Q: What does DFT (PBE) give for MgPb4Se3Te2 (space group Cm, No. 8) (+1.5% shear deformation between [100] and [010])?
A: The effective mass of electrons is 0.20 m_0.

Q: What does DFT (PBEsol) give for NaSbHf2O6 (space group I-42m)?
A: The effective mass of electrons is 0.48 m_0.

Task: estimate the DFT (PBE) result for ScCu2GaO4 (space group P-3m1) (+1.5% biaxial strain in the (0001) plane).
Answer: effective mass of electrons 0.46 m_0

Task: estimate the DFT-LDA result for Sc3GaO6 (space group R3, No. 146) (+1.2% strain applied along the [1-100] axis) (remark: doubtful).
Answer: effective mass of electrons 1.82 m_0